Simulation summary

formula, space group, system, functional, remark, result
Sr2CaSb2, Cmc21, -, r²SCAN, -, lowest optical phonon at the zone centre (negative if imaginary) 55.18 cm⁻¹; mean lattice thermal conductivity at 300 K 1.123 W/(m K); mean lattice thermal conductivity at 300 K with a single isotope of each element 1.128 W/(m K)
La4Y4Bi3Sb, I4mm, -, r²SCAN+SOC, -, energy of formation -0.9 eV/atom
A15 SnMo₃, -, +1.6% isotropic strain within the (110) plane, PBEsol, -, volume 17 Å³/atom
RuFeMn₂, "Pmm2, No. 25", under 4 GPa, r²SCAN, -, density of states within about 0.2 eV of the Fermi level 1.079 states/eV per atom; mean Fermi velocity 3.386 10⁵ m/s
Na₃K₃H₄F₂, "Cm, No. 8", -, WC, doubtful: it includes the strain energy of another functional's geometry, energy of mixing from K3H2F and Na3H2F in the P-3m1 structure 40.95 meV/atom
AlAgCo₂, "P3m1, No. 156", -, HSE06, "doubtful: the run may have ended in a false, metastable or unconverged electronic or spin state; without LO-TO splitting", top optical phonon 305 cm-1
InCdLaSr, "F-43m, No. 216", -, PBEsol, -, phonon-limited resistivity at 300 K 51 μΩ cm
Co₂VTiSb₂, "P-4m2, No. 115", -, BLYP, -, net moment 0.2 μB/atom
L12 TiPd3, Pm-3m, -0.75% biaxial strain in the (111) plane, PBEsol, -, "mean Fermi velocity 2.121 10⁵ m/s; energy relative to the unstrained cell 2.195 meV/atom; mean in-plane stress, positive in tension -3.314 GPa"
PtAg₉, "P4/mmm, No. 123", -, HSE06, -, calculated band gap 0.0 eV
Al₅PSb₄, "R3m, No. 160", -, PBEsol, doubtful: the gap is so narrow that the bands may be inverted, mean electron mass 0.14 m_e
D022 Al₃Ta, -, +2% isotropic strain within the (001) plane, EAM (force field), -, "energy relative to the unstrained cell 3.703 meV/atom; mean in-plane stress, positive in tension 1.529 GPa"
PbRh₄Y₄Si₃, "I4mm, No. 107", -, HSE06, without LO-TO splitting, top optical phonon 328 cm-1
ZnCd₂MgTe₄, "Cm, No. 8", -, r²SCAN, -, volume 33 Å³/atom
B₄PAs₂Sb, "R3m, No. 160", -, GFN1-xTB (tight binding), -, transverse speed of sound in a polycrystal 4.654 km/s; elastic Debye temperature 640.2 K
zincblende GaSb, -, +1.5% isotropic strain within the (110) plane, r²SCAN+D4, -, volume 29 Å³/atom